Simulation summary

Task: estimate the r2SCAN shifted to the HSE06 gap result for Ba2AsF7 [C2/c].
Answer: n (E ∥ b, λ = 589 nm) 1.56, n at 589 nm along the indicatrix axis 53° from the crystallographic c axis 1.61 and refractive index n at 13° from [100] (λ = 589 nm) 1.62

Q: What does r2SCAN+U shifted to the HSE06 gap give for CoCrF5 [Immm]?
A: The na(589 nm) is 1.55, the n (E ∥ b, λ = 589 nm) is 1.55 and the index of refraction along c at a wavelength of 589 nm is 1.59.

Task: estimate the r2SCAN+rVV10 shifted to the HSE06 gap result for CsH4NO [C2/m, no. 12].
Answer: RI at 589 nm (almost normal to the bc plane) 1.60, n (E ∥ b, λ = 589 nm) 1.61 and n at 589 nm along the indicatrix axis 3° from the crystallographic c axis 1.61

Q: What does r2SCAN+U+rVV10 shifted to the HSE06 gap give for CsAg2MoBr8 [P-1]?
A: The n at 589 nm along the indicatrix axis 37° from the crystallographic c axis is 2.04, the refractive index n at 22° from [100] (λ = 589 nm) is 1.92 and the refractive index for 589 nm light polarised at an angle of 42° to the b-axis is 2.39.

Task: estimate the r2SCAN shifted to the HSE06 gap result for Ac6O12U [R-3, no. 148].
Answer: no(589 nm) 2.00 and index of refraction along c at a wavelength of 589 nm 1.96

Q: What does r2SCAN shifted to the HSE06 gap give for Li2NpS4Ti [P2/m, no. 10]?
A: The n (E ∥ b, λ = 589 nm) is 1.91, the na(589 nm) is 1.89 and the refractive index along c* at a wavelength of 589 nm is 2.58.

Q: What does r2SCAN+U shifted to the HSE06 gap give for perovskite yttrium orthoferrite?
A: The na(589 nm) is 2.28, the n (E ∥ b, λ = 589 nm) is 2.22 and the index of refraction along c at a wavelength of 589 nm is 2.26.

Q: What does r2SCAN shifted to the HSE06 gap with spin–orbit coupling give for CaPbSr [Pnma, no. 62]?
A: The na(589 nm) is 3.66, the n (E ∥ b, λ = 589 nm) is 3.46 and the index of refraction along c at a wavelength of 589 nm is 3.81.

Task: estimate the r2SCAN+rVV10 shifted to the HSE06 gap result for FrPo2Ti [C2/c, no. 15].
Answer: refractive index for 589 nm light polarised at an angle of 17° to the b-axis 2.57, refractive index n at 30° from [100] (λ = 589 nm) 2.60 and index of refraction along c at a wavelength of 589 nm 3.73

Q: What does r2SCAN+rVV10 shifted to the HSE06 gap give for La3NSe3 [C2/m]?
A: The refractive index along c* at a wavelength of 589 nm is 2.75, the n (E ∥ b, λ = 589 nm) is 2.78 and the na(589 nm) is 2.85.

Task: estimate the r2SCAN+rVV10 shifted to the HSE06 gap result for Pd2N2F3 [C2/m].
Answer: refractive index n at 20° from [100] (λ = 589 nm) 1.34, n (E ∥ b, λ = 589 nm) 1.64 and n at 589 nm along the indicatrix axis 36° from the crystallographic c axis 2.34

Q: What does r2SCAN+U+rVV10 shifted to the HSE06 gap give for K3VBr6 [R-3c]?
A: The no(589 nm) is 1.83 and the index of refraction along c at a wavelength of 589 nm is 1.82.

Q: What does r2SCAN+rVV10 shifted to the HSE06 gap give for Br4F2HfTl2 [C2/m, no. 12]?
A: The n at 589 nm along the indicatrix axis 45° from the crystallographic c axis is 1.96, the n (E ∥ b, λ = 589 nm) is 2.14 and the refractive index n at 34° from [100] (λ = 589 nm) is 2.20.

Task: estimate the r2SCAN+U shifted to the HSE06 gap result for MoO5Y2 [Pnma, no. 62].
Answer: na(589 nm) 2.28, n (E ∥ b, λ = 589 nm) 2.34 and index of refraction along c at a wavelength of 589 nm 2.31

Task: estimate the r2SCAN+rVV10 shifted to the HSE06 gap result for GeORbSSeTl [C2/m, no. 12].
Answer: refractive index along c* at a wavelength of 589 nm 2.29, n (E ∥ b, λ = 589 nm) 2.36 and na(589 nm) 2.49

Q: What does r2SCAN shifted to the HSE06 gap give for AgAu2F8Tl [I-4, no. 82]?
A: The no(589 nm) is 2.23 and the index of refraction along c at a wavelength of 589 nm is 1.70.

Q: What does r2SCAN+rVV10 shifted to the HSE06 gap give for C13H13ClCuN2O3 [P-1, no. 2]?
A: The refractive index for 589 nm light polarised at an angle of 59° to the b-axis is 1.55, the refractive index n at 17° from [100] (λ = 589 nm) is 1.89 and the n at 589 nm along the indicatrix axis 43° from the crystallographic c axis is 2.05.

Task: estimate the r2SCAN shifted to the HSE06 gap result for Au3P7Sn [P21/m, no. 11].
Answer: refractive index n at 12° from [100] (λ = 589 nm) 4.39, n (E ∥ b, λ = 589 nm) 5.24 and n at 589 nm along the indicatrix axis 31° from the crystallographic c axis 5.09

Q: What does r2SCAN+U shifted to the HSE06 gap give for Cu2NiO24P6Ti3 [P1, no. 1]?
A: The n at 589 nm along the indicatrix axis 40° from the crystallographic c axis is 1.81, the refractive index n at 53° from [100] (λ = 589 nm) is 1.90 and the refractive index for 589 nm light polarised at an angle of 26° to the b-axis is 1.95.

Q: What does r2SCAN shifted to the HSE06 gap with spin–orbit coupling give for GePb3Se4 [R3m, no. 160]?
A: The no(589 nm) is 4.80 and the index of refraction along c at a wavelength of 589 nm is 4.56.

Task: estimate the r2SCAN shifted to the HSE06 gap result for BaCuFTe [P4/nmm, no. 129].
Answer: no(589 nm) 2.75 and index of refraction along c at a wavelength of 589 nm 2.48

Task: estimate the r2SCAN shifted to the HSE06 gap result for CsZn4SbO7 [P63mc].
Answer: no(589 nm) 2.03 and index of refraction along c at a wavelength of 589 nm 2.05

Q: What does r2SCAN+U+rVV10 shifted to the HSE06 gap give for Mg3VBr8 [R-3m]?
A: The no(589 nm) is 1.88 and the index of refraction along c at a wavelength of 589 nm is 1.85.

Q: What does r2SCAN shifted to the HSE06 gap give for AgN4Na3O12 [R32, no. 155]?
A: The no(589 nm) is 1.75 and the index of refraction along c at a wavelength of 589 nm is 1.41.